Calculated properties

PtSi, slab model of the (110) surface, ≈8 Å thick, Si → Al substitution at the outermost Si sites by PBEsol → near-Fermi-level density of states (DOS, window half-width ≈ 0.2 eV) 0.374 states/eV per atom
BrClGe2O2Zn (P-1) by r2SCAN+rVV10 → average distance from Br to its 2 nearest neighbors 2.584 Å